Calculated properties

Bi2 Ca1 [Cmcm, no. 63] by GGA-PBE (remark: doubtful: it includes the strain energy of another functional's geometry) -> E_form -0.5 eV/atom
Co1 Cu5 Mn1 Pd1 [Pmm2, no. 25] by PW91 -> E_form 0.0 eV/atom